First-principles data

ordered BaZr0.5Ti0.5O3 (P4/mmm, no. 123), at 8 GPa by PBEsol -> relative change in volume ΔV/V0 -4.167 %
C5SnN8 (I-4, no. 82), at 6 GPa by PBEsol -> relative change in volume ΔV/V0 -4.297 %
WAsBr (P-6m2, no. 187), at 4 GPa by rev-vdW-DF2 -> relative change in volume ΔV/V0 -5.775 %
Zn2CdP2 (P-42m, no. 111), at 5 GPa by PBEsol -> relative change in volume ΔV/V0 -5.694 %
SrAl2HfO6 (P4/mmm), at 1.5 GPa by PBE -> relative change in volume ΔV/V0 -0.757 %
AgCuNiSn (R3m), at 20 GPa by r2SCAN -> relative change in volume ΔV/V0 -11.36 %
ordered InGa0.5Al0.5Se3 (P-6m2, no. 187), at 0.5 GPa by PBEsol -> relative change in volume ΔV/V0 -0.740 %
ReSeO6 (P6/mmm, no. 191), at 1.5 GPa by LDA -> relative change in volume ΔV/V0 -1.160 %
hexagonal close-packed Os, at 2 GPa by PBE -> relative change in volume ΔV/V0 -0.486 %
CrWP2Cl2 (P-6m2, no. 187), at 1.5 GPa by rev-vdW-DF2 -> relative change in volume ΔV/V0 -2.360 %
ordered Zr0.75Ti0.25O2 (P-4m2, no. 115), at 6 GPa by PBEsol -> relative change in volume ΔV/V0 -2.969 %
D022 Ni3V, at 3 GPa by PBEsol -> relative change in volume ΔV/V0 -1.204 %